Simulation summary

When substitutional Cd on the Pd site (CdPd) (site 2 of 5) in intermetallic MnPd14Ga (space group P4/mmm) (site fraction 1/28) is calculated with r2SCAN, the electronic density of states near the Fermi level (within about 0.4 eV) is 0.934 states/eV per atom, the spin polarization near E_F is -11.67 % and the highest spin magnetic moment among all atomic sites is 4.129 Bohr magnetons.

We ran HSE06 on tantalum tungsten boride (Ta2WB6) (space group R-3m) (remark: doubtful: it includes the strain energy of another functional's geometry) and found that its mixing energy relative to TaB2 and WB2 in the P6/mmm structure is 2.789 meV atom⁻¹.

When substitutional N on the O site (NO) (next to 1 Al and 1 Mo) in strontium aluminum molybdenum oxide (Sr3Al2MoO9) (space group P-3m1) (11.1% N substitution) is calculated with SOGGA (remark: doubtful: the moment doesn't fit the electron count, so bands are partly filled on this k-mesh), the calculated largest E_g near the Fermi energy is 1.821 eV and the calculated HOMO-LUMO gap is 0.000 eV.

When the (010) intermetallic MnCu2Zn6 surface (space group C2/m) (thickness t = 7.6 Å) is calculated with r2SCAN (remark: not the ground state), the highest spin magnetic moment among all atomic sites is 4.130 Bohr magnetons.

We ran PBEsol on the (100) surface of SrIr2Si2 (space group P4/nmm) (4.1 Å film) and found that its vacuum work function is 3.65 eV.

We ran HSE06 on the (010) intermetallic AgCu5 surface (space group Cmmm) (thickness t = 10.9 Å) (remark: doubtful) and found that its electronic density of states near the Fermi level (within about 0.2 eV) is 0.195 states/eV per atom.

When substitutional Cd on the Ti site (CdTi) in titanium cobalt silicide (TiCoSi) (space group P-62m) (site fraction 1/9) is calculated with LDA (remark: doubtful: it includes the strain energy of another functional's geometry), the energy of substitution is 3.03 eV.

We ran GAM on Cr2Si2O7 (space group C2/m) (remark: not the ground state) and found that its highest spin magnetic moment among all atomic sites is 3.003 Bohr magnetons.

When a 2D sheet of 12H polytype of CdI2 (space group P-3m1) (2 monolayers) is calculated with rev-vdW-DF2, the cleaving energy is 0.22 J m⁻².

When the (110) face of zirconium platinum nitride (Zr3PtN) (space group Cmcm) (thickness t = 9.6 Å) is calculated with PET-OMAD-S (machine-learned potential), the surface energy is 1.92 J m⁻².

We ran PBEsol+U on sodium gold cobalt oxide (Na2AuCoO4) (space group Amm2) (remark: not the ground state) and found that its magnetic moment per atom is 0.50 μ_B/atom.

When a neutral Ta vacancy in Ta2Pd9Zn (space group P4/mmm) (24-atom cell, from the pure elements) is calculated with r2SCAN, the formation energy E_f is 2.81 eV.

We ran HSE06 on tungsten titanium oxide (WTiO4) (space group P21212) and found that its electronic density of states near the Fermi level (within about 0.4 eV) is 0.312 states/eV per atom.

When a neutral vacancy on the Mo sublattice (VMo) in niobium molybdenum nitride (NbMoN) (space group P4/nmm) (24-site supercell, all Δμ = 0 relative to the elemental phases) is calculated with HSE06 (remark: doubtful: it includes the strain energy of another functional's geometry), the formation energy E_f is 3.89 eV.

When the (100) Sr2MnO3F surface (space group P4/nmm) (thickness t = 5.7 Å) is calculated with HSE12s (remark: not the ground state; doubtful), the calculated energy gap is 1.46 eV.

When substitutional Ru on the Pt site (RuPt) in intermetallic PtCu3 (space group Pm-3m) (site fraction 1/8) is calculated with LDA, the electronic density of states near the Fermi level (within about 0.4 eV) is 0.593 states/eV per atom, the net spin magnetisation per cell is 0.002 Bohr magnetons, the highest spin magnetic moment among all atomic sites is 0.000 Bohr magnetons and the spin polarization near E_F is -2.97 %.